DFT results

r2SCAN+rVV10 predicts that the reaction Mo(CO)6 → Mo(CO)5* + CO at a full inhibitor layer of ethanol (bound by EtOH + OH* → C2H5O* + H2O; 5.4 per nm²), less one molecule per cell, on amorphous Al2O3 with 7.2 OH per nm² (1.11 nm² cell) (remark: an unconfirmed saddle; one patch of a glass that a learned potential made; the slab has a lower form) has a Bader charge on the reacting O atom in the transition state of -1.41 e, a Bader charge on the reacting Mo atom in the transition state of 1.47 e and a Bader charge on the reacting C atom in the transition state of 1.05 e.

PBE0-D3(BJ)//ωB97X-D3(BJ) gives the gas-phase ligand exchange Ir(acac)(CO)2 + AlI3 → IrI(CO)2 + Al(acac)I2 (acac: acetylacetonate) (remark: not checked against measurements) a Δ<sub>r</sub>H(298 K) of -71.8 kJ mol⁻¹.

HSE06 on r2SCAN geometries predicts that an O atom (bonded to 1 In and 2 Ga; 3.74 Å from the defect) at interstitial H (charge -1; as H on metal; nearest metals Ga at 1.6 Å, In at 1.8 Å, Ga at 3.3 Å, In at 3.3 Å and In at 3.5 Å) in amorphous indium-gallium oxide (1:1 In:Ga) (remark: such values missed their lab check; a learned potential made the glass; usually not the lowest form at this charge; includes a lasting rearrangement of the glass) has a nuclear quadrupole coupling constant C_Q of ¹⁷O of 5.91 MHz.

PBE0-D3(BJ)//ωB97X-D3(BJ) predicts that the gas-phase dissociative ionization e⁻ + Si(vinyl)F → SiF + C2H3⁺ + 2 e⁻ (remark: not checked against measurements) has a thermochemical threshold E<sub>th</sub>(0 K) of 12.27 eV.

rev-vdW-DF2 predicts that the band of the symmetric Ge-H stretch of GeH3 bonded to Si (one mode per cell) at the reacting site before the step GeH3* → GeH* + H2(g) (at two bonded surface atoms (Si-GeH3 and Si-H)) on otherwise H-covered Si(110) (1.3 nm² cell) has a wave number (harmonic) of 2032 cm⁻¹.

r2SCAN+rVV10 predicts that rutile TiO2 with 3 Sn for Ti in 8 formula units (one quasi-random cell, stress-free, space group Imm2, the ideal rutile cell's axes a ≤ b) (remark: not checked against measurements; functionals give different space groups; undoped rutile TiO2 comes out much too soft; includes local shifts around the defects) has an average polar shift of Ti in the a direction of 0.056 Å, an average Ti polar off-centering along b of 0.056 Å and a site-averaged Ti polar displacement δ<sub>c</sub> of 0.000 Å.

scalar-relativistic r2SCAN gives an isolated Na⁰–Se⁰ atom pair (lowest electronic state found) an energy of the HOMO with the atoms 0.2 Å apart of -4.48 eV, an energy of the HOMO with the atoms 0.25 Å apart of -3.65 eV, an energy of the HOMO with the atoms 0.3 Å apart of -3.41 eV, an energy of the HOMO with the atoms 0.35 Å apart of -3.23 eV, an energy of the HOMO with the atoms 0.4 Å apart of -3.39 eV and an energy of the HOMO with the atoms 0.45 Å apart of -3.99 eV.

optB88-vdW//rev-vdW-DF2 predicts that CH<sub>3</sub>N(C)CH<sub>2</sub>CH(CH<sub>2</sub>)O* → CH<sub>3</sub>N(C)CH<sub>2</sub>CHCH<sub>2</sub>* + O* on Ni(111) (remark: not checked against measurements) has an energy change of the surface reaction, each species adsorbed on its own of -0.65 eV.

HSE06 hybrid DFT gives Ga-site W (W<sub>Ga</sub>) in IGZO (R3m) (with the pure elements as reservoirs) (remark: a hybrid suits this metal reservoir poorly; not checked against measurements) a defect formation energy at mid-gap of -0.49 eV, a thermodynamically stable charge state at E<sub>F</sub> = E<sub>VBM</sub> + E<sub>g</sub>/2 of 3 e, a defect formation energy of the +3 charge state for E<sub>F</sub> at the valence band edge of -5.04 eV, a defect formation energy of the +2 charge state for E<sub>F</sub> at the valence band edge of -2.96 eV and a defect formation energy of the +1 charge state for E<sub>F</sub> at the valence band edge of -0.04 eV.

CCSD(T)//PBE0-D3(BJ) gives the gas-phase reaction GaH2(OiPr) → GaH + iPrOH (remark: not checked against measurements) a ΔH<sub>rxn</sub> at 298 K of 126.5 kJ mol⁻¹.

harmonic transition-state theory on optB88-vdW//rev-vdW-DF2 gives the decomposition of chemisorbed or physisorbed SiH<sub>2</sub>I to surface-bound SiH<sub>2</sub> and I on Ni/Si-terminated NiSi(111) (remark: the same calculation in rev-vdW-DF2 missed its lab check on barriers) a log10(k<sub>f</sub>/s⁻¹) at 200 °C of 10.0, a log10(k<sub>f</sub>/s⁻¹) at 300 °C of 10.4, a log10(k<sub>f</sub>/s⁻¹) at 400 °C of 10.8 and a log10 of the backward rate constant in site⁻¹ s⁻¹ at 300 °C and unit coverages of 6.1.

r2SCAN on r2SCAN+rVV10 geometries gives a freestanding (101)-oriented ZrO<sub>2</sub> thin film 8 cation layers thick, cut from the ferroelectric orthorhombic Pca2_1 phase (polar axis c, with 3 HCl taken up on each face per 37 Å² cell) (remark: not checked against measurements; includes the effect of the field from its faces' net charge; it may have no barrier to the lower form; only metastable) a surface excess energy per unit area relative to the parent crystal and gaseous HCl at 0 K, averaged over both sides of 0.032 J/m2, an E − E<sub>ref</sub> (ref.: bulk monoclinic P21/c with isolated HCl at 0 K) of 59.3 meV per cation and an E<sub>ads</sub> per HCl on the clean slab (negative if exothermic) of -1.442 eV.